Calculations on an O atom (bonded to 1 In and 2 Ga; 2.92 Å from the defect) at interstitial H (charge -1; as H on metal; nearest metals Ga at 1.7 Å, In at 2.1 Å, In at 2.1 Å, In at 2.9 Å and Ga at 3.2 Å) in amorphous oxide with a metal composition of In:Ga:Zn = 3:2:1 with LAK on r2SCAN geometries (remark: such values missed their lab check; a learned potential made the glass; usually not the lowest form at this charge) yield a ¹⁷O QCC (C_Q) of 4.06 MHz.
Calculations on the ligand transfer F* + SiBr(CH3)3 → Br* + SiF(CH3)3, which hands Br to a top La atom (originally bonded to 9 F) on LaF3 (0001) surface (A = 1.33 nm² per surface cell) with r2SCAN+rVV10 yield a r(Br-La) at the TS, bond formed of 3.05 Å, a r(Si-F) at the TS, bond formed of 1.92 Å, a r(Si-Br) at the TS, bond broken of 2.55 Å, a F–La distance at the saddle point, shorter of two bonds broken by the reaction of 2.57 Å, a r‡(F-La), longer of two cleaved bonds of 2.65 Å and a lower limit of the imaginary vibrational frequency at the transition state of 87 cm^-1.
With RPBE on r2SCAN+rVV10 geometries, we obtain for an orthorhombic (Pca2_1) Hf0.5Zr0.5O2(001) ferroelectric capacitor with Ti-terminated TiN(111) electrodes at zero bias (8 cation planes thick, ordered alloy, rock-salt TiN strained to fit the film, abrupt single-domain model, polarization counted from cubic fluorite, with 1/2 O added and 1/2 H added for each outermost cation at its top interface, at the top electrode) (remark: the same calculation in r2SCAN+rVV10 missed its lab check; includes any change in the interface's bonding) a Φn(P away from electrode) − Φn(P toward electrode) of -0.24 eV.
Calculations on W on Hf's site in HfO2 (space group Pca21) (charge -1, spin 3/2, about C1 symmetry, nucleus: W with 6 O at 2.07 to 2.23 Å, part of the defect and with the most spin) with r2SCAN on HSE06 geometries (remark: the electron may be partly the host's own) yield a Voronoi atomic spin population ρ of 2.176 electrons.
With r2SCAN meta-GGA, we obtain for the tin-calcium pair (Sn_Ga–Ca_Ga) in wurtzite GaN (space group No. 186) (defect charge of 0) a Bader effective charge of an individual Ga atom at a distance of 4.0 Å from the defect center of 1.60 e, a Bader effective charge of an individual Ga atom at a distance of 4.1 Å from the defect center of 1.62 e, a mean QTAIM charge q(Ga) of 2 atoms 4.2 Å from the centre of the defect of 1.61 e, a Bader effective charge of an individual N atom at a distance of 4.5 Å from the defect center of -1.62 e and a mean QTAIM charge q(Ga) of 2 atoms 4.6 Å from the centre of the defect of 1.60 e.
Calculations on the germanium-calcium pair (Ge_Al–Ca_Al) in wurtzite AlN (charge -1, spin 1/2, about C1 symmetry, nucleus: Ge with 4 N at 1.88 to 2.01 Å, part of the defect and with the most spin) with HSE06 hybrid DFT (remark: this charge is never the stable one; the isotropic part lacks core polarization) yield a ⁷³Ge A-tensor principal component with the smallest absolute value of -469 MHz, an intermediate-magnitude principal value of the ⁷³Ge hyperfine tensor of -469 MHz and a ⁷³Ge principal hyperfine coupling constant (largest in magnitude) of -500 MHz.
With RPBE + harmonic transition-state theory on rescaled r2SCAN geometries and vibrations, we obtain for S_i migration in Al3Ni2 (space group No. 164) (kick-out configuration with S in place of Ni at the energy minimum, transport in the fastest direction, lying within the (001) plane) (remark: not checked against measurements; the lowest interstitial has a host atom off its site, which may take a high barrier to reach; in the undisturbed crystal it would dissolve less, bind to vacancies more strongly and perhaps move faster; one saddle of the network is mostly a move of host atoms, with an assumed prefactor; reaching this path from the most stable site may cost more) a log₁₀ D (D in m²/s) at 100 °C of -17.6, a log₁₀ D (D in m²/s) at 400 °C of -12.6, a log₁₀ D (D in m²/s) at 800 °C of -10.3, an apparent activation energy of the diffusion coefficient at 400 °C of 0.82 eV and a log₁₀[D₀/(m² s⁻¹)] at 400 °C of -6.4.
Calculations on an intact Si-O bond near the interface of nitrided SiO2 on Si(001) (0.9 Å into the amorphous SiO2 from interface 1, total charge 0, reaction: among the atoms of Si-O + H2O, a step that breaks O-H and forms Si-O and O-H) with r2SCAN meta-GGA (remark: one path at one site in one model; a more direct path may be much lower; a higher saddle may be missing; not checked against measurements) yield a reverse activation energy of 0.52 eV.